Simulation summary

- the reaction TiF4* → TiF3* + F* on Al-terminated γ-TiAl(110) precovered with 3.7 CH3CH(CH2)CH3 per nm², 1.37 nm² cell: harmonic transition-state theory on r²SCAN+rVV10//rev-vdW-DF2 (remark: the same calculation in rev-vdW-DF2 missed its lab check on clean surfaces' barriers; the surface itself rearranges; may include a further rebuilding of the surface; any barrier to entering the layer is left out; the slab's lower magnetic state isn't used; may be too fast, as any rise to the separated fragments isn't counted) log10 of the reactive sticking probability at 300 °C, assuming no blocking by the layer 0.0
- Ge [No. 227], Ti dopant on the Ge lattice site at the Shockley partial with 90° between its line and Burgers vector, Burgers vector 1/6⟨112⟩, line along ⟨110⟩, glide plane (111), core structure: glide set, with the double-period reconstruction, one defect per 16.1 Å of line: HSE06 on r²SCAN geometries (remark: the same calculation in r2SCAN missed its lab check in Si; an electronic state is unsure) binding energy to the dislocation (positive = attractive) at a Fermi level 0.04 eV above the VBM 1.06 eV, binding energy to the dislocation (positive = attractive) at a Fermi level 0.61 eV above the VBM 1.27 eV
- Rh [Fm-3m], randomly placed Ru atoms on Rh sites, 25.0 per 100 lattice sites: r²SCAN on PBEsol geometries approximate Rh share of the projected DOS at the Fermi level 75 %, approximate Ru share of the projected DOS at the Fermi level 25 %
- all-amorphous HfO2-on-SiO2 stack, O atom (bonded to 3 Hf at 1.99 to 2.07 Å; 3.7 Å from the defect's centre; 3.3 Å into the amorphous HfO2 from the other interface) at an O vacancy (charge 0; 5.5 Å into the amorphous HfO2 from the interface) in a stack: r²SCAN ΔSCF on HSE06 geometries (remark: atoms' shifts narrowly missed their lab check; one small model of the interface) O 1s CLS vs. the same atom with the defect absent -0.04 eV